Calculated properties

crystal & symmetry & case & method & remark & specific surface energy [J/m²] \\
\hline
BiCsF₆ & #148 & (112̄0)-oriented surface, 8.2 Å film & r2SCAN+rVV10 & doubtful: it includes the strain energy of another functional's geometry & 0.17 \\
Ni₂FeMn & #47 & (110)-oriented surface, 6.3 Å film & optB88-vdW & doubtful: it includes the strain energy of another functional's geometry & 2.38 \\
VPt3 & Pm-3m & (111) surface, 6.7 Å film & BLYP & doubtful: it includes the strain energy of another functional's geometry & 1.25 \\
MoTi₂Si₆ & #21 & (001)-oriented surface, 6.5 Å film & GGA-PBEsol & - & 2.18 \\